## otherwise H-covered Ge/Si(001)-(2×1) with 1 ML Ge, reaction AsHC(CH3)3* → AsH2* + CH2C(CH3)2(g) (β-hydride elimination; the group's β H atom goes to the As atom that bore the alkyl) at the two atoms of one dimer (Ge-AsHC(CH3)3 and Ge-H), 2.36 nm² slab cell
transition-state theory on ωB97M-V//r²SCAN+rVV10 results
remark: not checked against measurements; a lower path may exist; a structure isn't fully relaxed
log₁₀ of the first-order rate constant for barrier crossing at 400 °C, in s⁻¹: -5.6
log₁₀ of the first-order rate constant for barrier crossing at 600 °C, in s⁻¹: -1.1
log₁₀ of the first-order rate constant for barrier crossing at 800 °C, in s⁻¹: 1.8
log₁₀ of the first-order rate constant for barrier crossing at 1000 °C, in s⁻¹: 3.7

## OH-terminated amorphous InGaZnO4 (6.9 OH nm⁻²), C atom (in C2H5Zn; bonded to 3 H and C) of the adsorbed product of the step O-H* + ZnEt2 → O-ZnEt* + C2H6, areal coverage of 0.86 per square nanometer
r²SCAN+rVV10 results
remark: one small patch, and a learned potential made the glass; the surface is metastable, as it has a lower form; the product may have lower forms
r(C-H): 1.09 Å
d(C–C): 1.53 Å
vertical position with respect to the top non-H surface atom prior to adsorption: 2.7 Å

## SiMe3(NMe2) adsorbed on bare β-Si3N4(0001), coverage 0.67 × 10¹⁴ cm⁻², molecular state
r²SCAN+rVV10 results
remark: the surface is metastable, as it has a lower form; at best metastable, as a reacted form is lower in r2SCAN+rVV10
net Bader charge of the adsorbate: 0.02 e
VL shift upon adsorption: -1.18 eV

## SnNb3S6 (P63/mcm, no. 193), DFT-r2SCAN optimised crystal structure
LAK results
specific Sharvin conductance, (0001) plane: 0.0445 ×10¹⁵ S/m²
specific Sharvin conductance, (10-10) plane: 0.248 ×10¹⁵ S/m²
specific Sharvin conductance, (11-20) plane: 0.248 ×10¹⁵ S/m²
specific Sharvin conductance, (10-11) plane: 0.235 ×10¹⁵ S/m²

## CH3C* on Ir(211), simulation cell of 1.09 nm² in the surface plane
rev-vdW-DF2 results
average formation energy per adsorbate with respect to CH4 and H2 gases, 0.9 adsorbates/nm²: 0.73 eV
average formation energy per adsorbate with respect to CH4 and H2 gases, 2.7 adsorbates/nm²: 0.77 eV
average formation energy per adsorbate with respect to CH4 and H2 gases, 3.7 adsorbates/nm²: 0.80 eV
average formation energy per adsorbate with respect to CH4 and H2 gases, 4.6 adsorbates/nm²: 0.83 eV
average formation energy per adsorbate with respect to CH4 and H2 gases, 5.5 adsorbates/nm²: 0.85 eV
average formation energy per adsorbate with respect to CH4 and H2 gases, 7.3 adsorbates/nm²: 0.97 eV

## interstitial H in amorphous In-Ga-Zn oxide (In:Ga:Zn = 2:1:1), 171-atom sample no. 6
HSE06 (relaxed in HSE06) results
remark: a learned potential made the glass; the activation energy is too high, to judge by measurements
effective long-range hopping barrier with the deepest site as energy zero, charge +1: 1.26 eV

## bare TiN(100) surface relative to an amorphous Si3N4 surface with NH2 and NH densities of 4.3 and 4.3 nm⁻², initial uptake of tricarbonyl(1,3-cyclohexadiene)ruthenium after the inhibitor pyridine (100 Pa; a full layer wherever it stays), at 10 Pa precursor
transition-state theory on rev-vdW-DF2//r²SCAN+rVV10 (no better than guessing on published processes) results
remark: this method missed its lab check on sticking probabilities; first steps on ideal surfaces, not a film's selectivity; one patch of a glass that a learned potential made; the limits are for a further step that takes 1 s or no time; the slab has a lower form; this approach missed its lab check on selectivity; uptake on TiN(100) is rough
lower end of the estimated range of log10 of the TiN(100) versus Si3N4 uptake-rate ratio at 150 °C: -17.0
lower end of the estimated range of log10 of the TiN(100) versus Si3N4 uptake-rate ratio at 250 °C: -16.5
lower end of the estimated range of log10 of the TiN(100) versus Si3N4 uptake-rate ratio at 350 °C: -16.2
upper limit of log10 of the uptake rate on TiN(100) over that on Si3N4 at 150 °C: -13.3
upper limit of log10 of the uptake rate on TiN(100) over that on Si3N4 at 250 °C: -11.1
upper limit of log10 of the uptake rate on TiN(100) over that on Si3N4 at 350 °C: -9.7

## Ru_4 on Si(111):CH3, one CH3 per outermost Si atom, lowest total energy among the structures sampled, no cluster-surface reaction
HSE06+D3(BJ)//r²SCAN+rVV10 results
remark: the same calculation in r2SCAN+rVV10 missed its lab check
binding energy per atom relative to free atoms (positive = bound): 2.29 eV

## clean Cu(100) single-crystal surface, ordered monolayer of the alkyne C10H18 (R-C≡CH → RCC* + ½ H2, R = octyl), surface density 5.26 molecules per nm², 2 in each cell
optB88-vdW on rev-vdW-DF2 geometries results
remark: not checked against measurements
grafting energy per molecule from the vapour onto the ungrafted surface (favourable when negative): -1.79 eV

## gas-phase reaction MoF5(hmds) → MoF5 + hmds, hmds: bis(trimethylsilyl)amido
a collision-limit estimate on ωB97M(2)//PBE0-D3(BJ) results
remark: not checked against measurements
log10 k_∞ (s⁻¹), upper bound, 200 °C: -6.8
log10 k_∞ (s⁻¹), upper bound, 300 °C: -1.8
log10 k_∞ (s⁻¹), upper bound, 400 °C: 1.7

## gaseous MoO2Me⁻, triplet, anion of: methyldioxomolybdenum
ωB97X-D3(BJ) results
remark: a ground state's spin is unsure
zero-point vibrational energy (ZPVE): 1.077 eV
harmonic frequency of the softest vibrational mode: 61 cm^-1
harmonic wavenumber of the highest-frequency mode: 3083 cm^-1

## cubic Y2O3 (Ia-3), Cu on Y's site, in its lowest form at each charge
DD-r²SCAN results
remark: its two charges lie on unlike sites or axes; not checked against measurements
(0/-) charge transition level above the VBM: 2.17 eV
pressure coefficient of ε(0/-1) − E_V: 64 meV/GPa
rate of change with pressure of E_C − E_T for the (0/-1) level: -35 meV/GPa

## AlH3(N(CH3)3) adsorbed on Al-terminated θ-CuAl2(001) precovered with 15.7 Al per nm², simulation cell of 1.46 nm² in the surface plane
rev-vdW-DF2 results
shortest Al(adsorbate)–Al(surface) bond length: 2.78 Å
closest H(ads)–Al(surf) contact: 1.73 Å
Al–N bond length in the adsorbate: 2.13 Å
C–N bond length in the adsorbate: 1.48 Å
longest intra-adsorbate Al-H bond length: 1.80 Å

## monoclinic ZrO2 (P21/c), C on O's site, on the 4e site with 3 Zr + 1 O neighbours at a mean 2.21 Å
r2SCAN results
N_unpaired (q = +6): 0.0
N_unpaired (q = +4): 0.0
N_unpaired (q = +3): 1
N_unpaired (q = +2): 0.0
N_unpaired (q = +1): 1
N_unpaired (q = 0): 0.0

## anatase titanium dioxide (I41/amd, no. 141), Ti-site Na
DD-RSH-CAM results
(3+/0) charge transition level above the VBM: 1.87 eV
(3+/0) charge transition level below the CBM: 2.79 eV
(2-/3-) charge transition level above the VBM: 2.05 eV
(2-/3-) charge transition level below the CBM: 2.61 eV

## H atom transfer from adsorbed CH3OH to the Si-terminated NbSi2(10-12) surface, leaving CH3O*
harmonic transition-state theory on rev-vdW-DF2 results
remark: this method missed its lab check on barriers
log10 k_f(200 °C) in s⁻¹: 10.2
log10 k_f(300 °C) in s⁻¹: 10.6
log10 k_f(400 °C) in s⁻¹: 10.8
log10 of the backward rate constant in site⁻¹ s⁻¹ at 300 °C and unit coverages: -1.1
log10 of the reaction probability per incident gas molecule at 300 °C: -0.8